1. yttrium tantalum oxide Y3TaO7 in #67: DFT-PBEsol energy per atom referenced to the C2221 structure 236.1 meV/atom
2. Mg3S2Se in #164, under biaxial strain of +2% in the (11-20) plane: GW (G₀W₀@PBE) calculated Eg (direct) 3.871 eV
3. ferroelectric LiNbO3: DFT-PBE calculated Eg (direct) 3.559 eV [measured: smallest direct gap = 3.9 eV (single crystal, 298 K, direct transition)]
4. zinc-blende InSb, uniaxial strain ε = -1% along [110]: WC strain energy Es 0.741 meV/atom, longitudinal stress in uniaxial tension (+) or compression (−) -0.548 GPa